Calculated properties

wurtzite gallium nitride (P6_3mc), Fe dopant on a Ga site adjacent to a Be dopant on a Ga site, charge 0, spin 3, about C1 symmetry, nucleus: Ga with 4 N at 1.95 Å, 3.17 Å from the atom with the most spin by PBEsol on HSE06 geometries (remark: a state with opposed spins is lower; not HSE06's ground state; not a gapped ground state in this method; the isotropic part lacks core polarization) -> ⁶⁹Ga isotropic hyperfine coupling 8.31 MHz, Ga-69 dipolar hyperfine constant A_dip (A∥ = A_iso + 2A_dip) 1.06 MHz